Calculated properties

compound, functional, result
"Ge diffusion step along Si⁰–Si²⁺–O for entry 38 of Si(001)–SiO2 interface model A (Si–Si separation of 2.34 Å, Si–O–Si angle of 143 degrees)", "r2SCAN (CP2K, relaxed)", formation energy relative to the atom in crystalline Si 4.70 eV
"a-SiO2 model B, O migration path NH-Ge-CH2 (two O replaced by NH and CH2, Si(4+) replaced by Ge, around #1, Si-O-Si 117 and 130 deg, strain -2.1%)", "r2SCAN (VASP, relaxed, arrangements: 3, test path: True)", migration barrier 2.41 eV
"sample 22 of the contact of amorphous Ti0.50(Si,Ge)0.50 on Si0.5Ge0.5 with Ge replaced by Sb at plane 4, site 3 (2 Ge and 2 Si neighbours)", HSE06 + spin-orbit coupling, segregation energy from the bulk -0.52 eV; shift of the electron barrier -0.685 eV
O/Ni(111) at +3% strain, the mean of r2SCAN and BEEF-vdW, O adsorption energy at 1/4 ML -2.52 eV; O adsorption energy from 1/4 to 1/2 ML -1.68 eV; O adsorption energy from 1/2 to 1 ML -0.24 eV; change in work function at 1/4 ML 0.87 eV; upright O vibration at 1/4 ML 468 cm⁻¹; energy of swapping the top two layers under oxygen 0.00 eV/atom